First-principles data

formula  space group  case  method  remark  substitution energy [eV]
MgAl3  Cmmm  Si on the Al site (next to 8 Al and 4 Mg), substituted fraction x = 1/24  PET-MAD-S 1.6 (machine-learned potential)  -  0.44
BeCdSn2P4  I-4  Sb on the Sn site (site 1 of 2), substituted fraction x = 1/8  GGA-PBE  -  1.27
PbSiC2  P-4m2  Al on the Si site, substituted fraction x = 1/8  PBE+D3(BJ)  doubtful: it includes the strain energy of another functional's geometry  0.63
La3YO6  P3m1  As on the O site (site 4 of 6), substituted fraction x = 1/18  SevenNet-l3i5 (machine-learned potential)  -  5.40
Ta3Sn  Pm-3n  Ti on the Ta site, substituted fraction x = 1/24  GGA-PBE  -  -0.26
TiMoS2Te2  P3m1  Sc substituting for Ti, 1 in 4  DFT-LDA  doubtful: it includes the strain energy of another functional's geometry  -0.46
fcc Ag  -  substitutional Pd impurity, substituted fraction x = 1/27  GGA-PBEsol  doubtful  -0.39
In2GaAlN4  I-4  Sn on the In site (site 2 of 2), substituted fraction x = 1/8  GGA-PBEsol  -  0.76
PtPdSe4  P2_1/c  Cu on the Pd site, substituted fraction x = 1/4  rev-vdW-DF2  -  0.72
SnSi2Ge3  P3m1  Bi on the Sn site, substituted fraction x = 1/4  GGA-PBEsol  -  0.91
ScInN2  Pmn2_1  C on the N site (next to 1 In and 3 Sc), substituted fraction x = 1/16  AM05  doubtful: it includes the strain energy of another functional's geometry  4.62
Al7P2As5  R3m  Mg on the Al site (site 1 of 7), substituted fraction x = 1/21  SCAN  doubtful: it includes the strain energy of another functional's geometry  1.01
GeSi7  P1  Co on the Si site (site 3 of 7), substituted fraction x = 1/28  GGA-PBEsol  -  1.46
Al4PAs2Sb  P-42m  Si on the P site, substituted fraction x = 1/8  GGA-PBE  doubtful  2.08
Ba3Sc2S6  Fmmm  La on the Ba site (13-fold site), substituted fraction x = 1/9  GGA-PBE  doubtful: it includes the strain energy of another functional's geometry  0.46
CdHgS2  R3m  Ga on the Cd site, substituted fraction x = 1/7  PET-MAD-S 1.6 (machine-learned potential)  -  -0.10
TaNb2C3  P-3m1  W on the Nb site, substituted fraction x = 1/8  PET-OMat-S (machine-learned potential)  -  1.52
MgZn2O3  P-3m1  Ag on the Mg site, biaxially strained by +3% in the (0001) plane ({111} in cubic notation), substituted fraction 1/4  MACE-MPA-0 (machine-learned potential)  -  5.87
4H-SiC  -  P on the C site (site 2 of 2), substituted fraction x = 1/16  GGA-PBEsol  doubtful  2.64
MgCdZn2O4  Pm  Ga substituting for Cd (site 1 of 2), 1 in 4  DFT-LDA  -  -1.80
Ge  P-3m1  substitutional Ga impurity, substituted fraction x = 1/36  GGA-PBEsol  -  0.06
ZrTiInN  P-6m2  Pb substituting for In (next to 6 In and 6 Ti), 1 in 8  DFT-LDA  doubtful: it includes the strain energy of another functional's geometry  0.44
ε-W2C  -  B on the C site (site 1 of 2), substituted fraction x = 1/9  SCAN  doubtful: it includes the strain energy of another functional's geometry  -0.07
Hf2GeSiO8  I-4  Ta on the Hf site (site 1 of 2), substituted fraction x = 1/4  LAK  doubtful: it includes the strain energy of another functional's geometry  3.80